Computed values

* SiGe [R-3m]: LDA theoretical Eg (direct) 0.889 eV